Simulation summary

At the PBEsol ΔSCF on r2SCAN+rVV10 geometries level, a Hf atom (bonded to 4 Cl, and to 2 O of the surface) of intact adsorbed HfCl4 on amorphous SiO2 with 2.1 OSiMe3 and 2.1 OH per nm² (coverage 0.69 per nm²) (remark: not checked against measurements; one small patch, and a learned potential made the glass; the surface is metastable, as it has a lower form; less sure for a transition metal in a compound) shows a Hf 4f7/2 XPS peak shift in binding energy, referenced to Hf with 4 bonded Cl neighbours in HfCl<sub>4</sub> vapour of -2.19 eV. According to r2SCAN+rVV10, the reaction In-O + NH3 → In-NH2 + H-O of one molecule with one In-O bond in amorphous In2O3 (at one 2.21 Å bond picked for a low transition state, with the attacked In bonded to 5 O, and the leaving O to 4 In at angles of 86°, 94° and 146° to the bond) (remark: barely checked against measurements; a learned potential made the glass; other bonds change too; probably about 0.2 eV too low, to judge by coupled cluster on molecules; the search is unsure in glasses with a metal; counted from a lower form of the glass) has a transition-state energy relative to the gas-phase molecule and pristine glass of 0.70 eV. According to r2SCAN on HSE06 geometries, a substitutional Mn impurity at the Mg site (Mn<sub>Mg</sub>) in B1 magnesium monoxide (charge +2, spin 3/2, about Oh symmetry, nucleus: Mg with 6 O at 2.06 to 2.13 Å, 3.0 Å from the atom with the most spin, mean of 12 alike) has a C<sub>Q</sub>(²⁵Mg) of -2.03 MHz and a site spin magnetisation (Voronoi-cell integration) of 0.002 electrons. At the r2SCAN ΔSCF on HSE06+D3(BJ) geometries level, an O atom (bonded to 1 O at 1.44 Å and 1 Hf at 2.02 Å with an angle of 107°; 0.0 Å from the defect's centre; 2.5 Å into the amorphous HfO2 from the interface) at an O dangling bond (backed by one Hf) (charge +1; 2.5 Å into the amorphous HfO2 from the interface) in a stack of monolayer WS<sub>2</sub> capped with amorphous HfO<sub>2</sub> (remark: atoms' shifts narrowly missed their lab check; one small model of the interface; atoms move off their sites) shows an E<sub>B</sub>(O 1s, with defect) − E<sub>B</sub>(O 1s, same atom without defect) of 1.58 eV. According to r2SCAN-D4//ωB97X-D3(BJ), the exit-channel complex of the protolysis RuH(O)F<sub>3</sub>(g) + H<sub>2</sub>(g) → RuH<sub>2</sub>(O)F<sub>2</sub>(g) + HF(g) (spin multiplicity 1) (remark: not checked against measurements; a species has a lower, rearranged form) has an enthalpy relative to the separated reactants at 298 K of -45.7 kJ mol⁻¹. At the HSE06 on r2SCAN geometries level, an In atom (bonded to 5 O; 3.94 Å from the defect) at an O vacancy holding two H (charge +2; as one H on metal and a hydroxyl; the missing O was bonded to 1 In and 2 Ga; nearest metals Ga at 1.9 Å, In at 2.1 Å, Ga at 2.5 Å, In at 3.1 Å and Ga at 3.5 Å) in amorphous phase of In-Ga-Zn-O with 2:3:1 cation stoichiometry (remark: such values missed their lab check, which had only other elements; a learned potential made the glass) shows a ¹¹⁵In NMR quadrupolar coupling parameter C_Q of 235 MHz. According to r2SCAN+rVV10, initially clean NiSi(010) (Pnma setting, b the shortest axis) after adsorption of 7.1 N/nm² (1.13 nm² surface cell) (remark: a rebuilt layer, which a real surface needn't reach; from a provisional projection; the starting surface has a lower form) has a ⟨ICOHP⟩ before modification (intact back bonds to Ni and Si, surface Si receiving 2 added N) of -2.40 eV and a mean ICOHP of the retained back-bonds between surface Si bound to 2 newly introduced N and its Ni and Si neighbours, following modification of -1.84 eV. According to RPBE on r2SCAN geometries, Os migration by the vacancy mechanism in Ni2Al3 in P-3m1 (on Al's site, paired with a vacancy of Al, rich limits set by the pure elements or spontaneous vacancies, ignoring other compounds) (remark: the same calculation in r2SCAN missed its lab check; diffusion in real samples may be far faster) has a diffusion activation energy at the equilibrium vacancy concentration under Ni-rich conditions of 2.89 eV and a diffusion activation energy at the equilibrium vacancy concentration under Al-rich conditions of 3.88 eV. At the r2SCAN+rVV10//rev-vdW-DF2 level, the elementary step SiH<sub>3</sub>N(CH<sub>3</sub>)<sub>2</sub>* + * → N(CH<sub>3</sub>)<sub>2</sub>* + SiH<sub>3</sub>* on Mo(111) (remark: not checked against measurements) shows a surface reaction energy ΔE, each adsorbate in its own cell of -1.69 eV. At the r2SCAN+rVV10 level, the reaction Si-H + H2 → Si-H + H2 of one molecule with one Si-H bond in non-crystalline SiCN hydrogenated to 21 at.% H (cell formula Si<sub>46</sub>N<sub>32</sub>C<sub>26</sub>H<sub>28</sub>) (site-averaged over 3 representative bonds) (remark: barely checked against measurements; the glass is a bond-switching model; this glass's gap and easiest reactions may be those of defects; probably about 0.2 eV too low, to judge by coupled cluster on molecules) shows a transition-state energy relative to the gas-phase molecule and pristine glass of 2.49 eV and an E<sub>TS</sub> − E(lowest state of the molecule beside the bond) of 2.46 eV. According to PBEsol ΔSCF on r2SCAN+rVV10 geometries, a Mo atom (bonded to 5 Cl, and to N and 2 Ta of the surface) of intact adsorbed MoCl5 on distorted cubic TaN(100) without adsorbates (surface concentration Γ = 0.65 nm⁻²) (remark: its lab check passed, but had no case like this; the thin slab distorts; the surface is metastable, as it has a lower form; may be in another magnetic state; the slab is probably too thin, so it may be 0.4 eV off; its calibration, in a metal, may not carry over; less sure for a transition metal in a compound) has a Mo 3d5/2 binding energy (referenced to the Fermi level, calibrated to one measured line) of 228.32 eV. According to DD-PBE0 on HSE06 geometries, a Ga–Cu defect pair (Ga<sub>Al</sub>–Cu<sub>i</sub>) in sapphire (aluminum(III) oxide) (charge +2, spin 1/2, about C1 symmetry, nucleus: Cu with 6 O at 1.90 to 2.04 Å and 2 Al at 2.24 to 2.25 Å, part of the defect and with the most spin) (remark: transition-metal guests' couplings missed their lab check; the orbital term is left out, and may be large) has a ⁶³Cu anisotropic hyperfine constant b (A∥ = a + 2b) of 287 MHz. According to HSE06 on r2SCAN geometries, a Ga atom (bonded to 4 O; 3.68 Å from the defect) at an O vacancy holding one H (charge +1; as H on metal; the missing O was bonded to 1 In and 2 Ga; nearest metals Ga at 1.9 Å, Ga at 2.1 Å, In at 2.2 Å, Ga at 3.6 Å and Ga at 3.6 Å) in amorphous In-Ga oxide (In:Ga = 1:5) (remark: such values missed their lab check; a learned potential made the glass) has a ⁷¹Ga quadrupolar coupling constant C_Q of 13.1 MHz. At the RPBE//r2SCAN+rVV10 level, the etch step *Ga + *OH + HBr(g) → *Ga-Br + H2O(g) (HBr turning OH into H2O) on hydroxylated β-Ga2O3(010), with 5.8 terminal OH and 5.8 bridging OH per nm² (1.37 nm² cell) (remark: not checked against measurements; a barrierless path may exist; a better way to the gas may need less; a higher saddle may lie on the way; the saddle covers only a later part of the step) shows an overall activation barrier including desorption (largest uphill energy difference from any state to a later one) of 0.58 eV. According to LAK on r2SCAN geometries, an In atom (bonded to 6 O; 3.91 Å from the defect) at an O vacancy holding one H (charge +1; as H on metal; the missing O was bonded to 2 In and 1 Ga; nearest metals Ga at 1.9 Å, In at 2.7 Å, Ga at 3.0 Å, Ga at 3.2 Å and In at 3.2 Å) in amorphous In-Ga oxide (In:Ga = 1:2) (remark: such values missed their lab check, which had only other elements; a learned potential made the glass) has a ¹¹⁵In NMR quadrupolar coupling parameter C_Q of -180 MHz. According to r2SCAN ΔSCF on r2SCAN+rVV10 geometries, a Cl atom (in Cl3Hf; bonded to Hf, and to Y of the surface; one of 2 alike) of reacted HfCl4 (split into Cl3Hf (on O and Y) and Cl (on Y)) on bare (111) surface of cubic bixbyite Y<sub>2</sub>O<sub>3</sub> (surface concentration Γ = 0.52 nm⁻²) (remark: not checked against measurements; other products may be lower) has a Cl 2p3/2 binding energy minus that of Cl bonded to Hf in gaseous HfCl<sub>4</sub> of -3.26 eV, an initial-state component of the Cl 2p3/2 binding energy shift with respect to Cl bound to Hf in gaseous HfCl<sub>4</sub> of -2.25 eV and a core-hole screening part of the Cl 2p3/2 CLS relative to Cl bonded to Hf in an isolated HfCl<sub>4</sub> molecule of -1.01 eV. According to binary-encounter-Bethe (BEB) theory on G0W0 levels//ωB97X-D3(BJ), gaseous AlMe(OSiMe3) (name: methyl(trimethylsiloxo)aluminium) (remark: not checked against measurements) has an electron-impact ionisation rate coefficient for Maxwellian electrons at kT = 2 eV of 7.5e-16 m³/s, an electron-impact ionisation rate coefficient for Maxwellian electrons at kT = 3 eV of 5.2e-15 m³/s, an electron-impact ionisation rate coefficient for Maxwellian electrons at kT = 5 eV of 3.1e-14 m³/s and an electron-impact ionisation rate coefficient for Maxwellian electrons at kT = 10 eV of 1.6e-13 m³/s. According to r2SCAN+rVV10, a bilayer of BiTeCl (Cl-Bi-Te from the bottom) on BiTeCl (Te-Bi-Cl from the bottom) in AbC AcB stacking (bottom-up stacking notation, uppercase anions) (remark: not checked against measurements) has an interlayer spacing d (between the facing atomic planes) of 2.679 angstrom, a ΔV (top vacuum − bottom vacuum) of -59.7 mV, an in-plane rigid-layer mode frequency of 15.5 cm^-1, an interlayer breathing frequency ω<sub>LB</sub> in the rigid-layer model of 23.4 cm^-1, a difference in mean electrostatic potential at the atomic sites (upper layer minus lower) of -59.4 mV and a net electron gain of the top layer from the bottom layer of 1.10 ×10¹² cm⁻². According to r²SCAN, Al migration by the vacancy mechanism in PtAl2 in Fm-3m (self-diffusion) has a ground-state relaxation volume of -5.5 Å³ and a saddle-point relaxation volume of -3.8 Å³. At the LAK on r2SCAN geometries level, Ge-substituted AlAs (F-43m, As-site dopant fraction 6.25%, dopant concentration 1.4×10²¹ cm⁻³) (periodic dopants in charge state q = 0, undoped lattice parameters from r2SCAN, w/o SOC) (remark: not checked against measurements) shows an unfolded spectral weight at the Fermi wave vector k<sub>F</sub> of 60 %, a relative Ge weight in the band's Fermi-surface states of 22 % and a replaced-atom character of the undoped band at the Fermi surface of 5.1 %. According to HISS, Al_Ga near the Al<sub>2</sub>O<sub>3</sub>/GaN(0001) interface (3.5 Å into the GaN from interface 1, the Ga face, (0001), of GaN against Al2O3, at a site bonded to 4 N, Fermi level at the VBM of GaN, against fcc Al and α-Ga) (remark: one site in one model; a hybrid's energy for a metal is a doubtful reference; not checked against measurements) has a ΔH<sub>f</sub> (q = 0) of -1.92 eV. At the optB86b-vdW level, two WSSe layers sliding from AbA BcB to AbA CaC stacking, the top one S-W-Se and the bottom one Se-W-S from below (-4% in-plane biaxial strain, sites labeled bottom to top, uppercase for anions and lowercase for cations) (remark: not checked against measurements; sensitive to the choice of valence shells) shows a γ<sub>DW</sub> (shear, Frenkel-Kontorova) of 1.060 eV/nm, a formation energy of a tensile domain wall within the FK model of 1.660 eV/nm and a tensile domain wall thickness in the FK model of 7.62 nm. At the BEEF-vdW on rescaled rev-vdW-DF2 geometries level, in-diffusion of S at ferromagnetic Co(0001) (2.1 S·nm⁻², most stable surface site → most stable 2.15–4.3 Å subsurface site) (remark: not checked against measurements; the saddle leads to a state with a displaced host atom) shows an E<sub>a</sub> (overall, without ZPE) of 4.54 eV. At the PBEsol on HSE06 geometries level, a substitutional Cr impurity at the Si site (Cr<sub>Si</sub>) in 3C-carborundum (3C polytype, charge +1, spin 1/2, about D2d symmetry, nucleus: Si with 4 C at 1.88 to 1.89 Å, 4.36 Å from the atom with the most spin, mean of 4 alike) (remark: the isotropic part lacks core polarization) shows an isotropic hyperfine constant a(²⁹Si) of -1.12 MHz and an anisotropic ²⁹Si hyperfine constant b (A∥ = a + 2b) of -0.24 MHz. According to r²SCAN, an In atom (bonded to 6 O at 2.09 to 2.65 Å) in amorphous indium-gallium oxide (2:1 In:Ga) (pristine structure from quench run 3) (remark: such values missed their lab check, which had only other elements; a learned potential made the glass) has a ¹¹⁵In NMR quadrupolar coupling parameter C_Q of -184 MHz and an asymmetry η<sub>Q</sub> of the quadrupole coupling tensor of 0.88. At the HSE06 on r2SCAN geometries level, the nearest metal to an H on metal at an O vacancy holding one H (charge +1) in amorphous phase of In-Ga-Zn-O with 1:3:2 cation stoichiometry (remark: such values missed their lab check; a learned potential made the glass) shows a magnitude of the ⁶⁷Zn quadrupole coupling constant C_Q, averaged over 4 sites where the metal is Zn of 21.5 MHz, a smallest magnitude of C_Q = e²qQ/h for ⁶⁷Zn among 4 sites where the species is Zn of 18.8 MHz, a highest absolute value of C_Q(⁶⁷Zn) across 4 Zn-occupied sites of 23.5 MHz and a standard deviation (1σ) of the magnitude of the ⁶⁷Zn quadrupolar coupling constant C_Q over 4 Zn sites of 2.1 MHz. At the r2SCAN with half a core hole level, an O atom (neighbours In at 2.13 Å (which has 6 O), In at 2.13 Å (4 O), In at 2.17 Å (5 O), In at 2.39 Å (6 O); 2.36 Å from the defect) at an O vacancy (charge 0; the missing O was bonded to 3 In; nearest metals In at 1.6 Å, In at 2.0 Å, In at 2.1 Å, Zn at 3.6 Å and Zn at 3.6 Å) in amorphous indium-zinc oxide (2:1 In:Zn) (smeared by 1 eV, energy axis anchored to the peak position measured for ZnO) (remark: not checked against measurements; a learned potential made the glass) shows an O K-edge absorption cross section at the 1st of 2 peaks of 0.99 Mb and a σ<sub>peak</sub> (O K-edge, 2nd of 2 peaks) of 0.96 Mb. At the RPBE//r2SCAN+rVV10 level, the reaction O(surface) + F2(g) → 2 F(surface) + 1/2 O2(g) on fluorinated anatase TiO<sub>2</sub>(101) with 5.2 terminal and 5.2 bridging F per nm², after replacement of 3.4 O per nm² by 2 F each (1.16 nm² surface cell) (remark: not checked against measurements; a rebuilt layer, which a real surface needn't reach) shows a mean reaction energy between zero coverage and this coverage of -3.79 eV. At the r²SCAN level, Ta in an interstitial position (Ta<sub>i</sub>) in beta-trisilicon tetranitride (N↑ − N↓ equivalent to 3 μB at q = +2 and 2 μB at q = +1) (remark: such energies were too low in their lab check) shows a photon energy of vertical emission on electron capture at charge +2, if radiative of 1.92 eV, a vertical photoionisation energy for electron release from charge state +1 of 3.17 eV, an E<sub>em</sub> for hole capture at q = +1 (vertical, if radiative) of 1.82 eV and a vertical valence-band-to-defect transition energy, initial charge +2 of 3.07 eV. At the RPBE//rev-vdW-DF2 level, the reaction Al(C2H5)2(Cp)* → Al(C2H5)2* + (Cp)* on Al-terminated NiAl(100) (remark: an adsorbate's ring lies on the surface, and has nearly left its metal; no saddle was found on the path) shows a ΔE<sub>max</sub> of the proposed path vs. adsorbed reactant of 0.04 eV. According to HISS, a substitutional C impurity at the O site (C<sub>O</sub>) in monoclinic zirconium(IV) oxide (4-fold Zr-coordinated O site, mean distance 2.21 Å, total magnetic moment 0 μB for q = 0 and 1 μB for q = -1, metastable configuration for q = 0) (remark: one charge is never the lowest (negative U); this method missed its lab check) has a (1-/0) defect level above the top of the valence band of 2.96 eV and a (1-/0) defect level below the bottom of the conduction band of 3.17 eV. At the HSE06 on r2SCAN geometries level, oxygen replacing carbon at the Frank partial dislocation bordering an inserted extra plane in C (carbon) in Fd-3m (Burgers vector 1/3⟨111⟩, line along ⟨110⟩, fault plane (111), core structure: 5/7 ring, with every atom fourfold, one defect per 10.1 Å of line) (remark: not checked against measurements) shows a ground-state charge of the core-segregated defect with E<sub>F</sub> at the middle of the band gap of 0.00 e, a ground-state charge of the defect in bulk material away from the dislocation, E<sub>F</sub> at the middle of the band gap of 0.00 e, a Fermi level above the bulk VBM at which the defect at the core changes between charge states +1 and 0 of 1.53 eV, a Fermi level above the bulk VBM at which the defect at the core changes between charge states 0 and -1 of 3.20 eV, an ε(+2/+1) − E<sub>VBM</sub> in the bulk of 0.30 eV and an ε(+1/0) − E<sub>VBM</sub> in the bulk of 2.06 eV.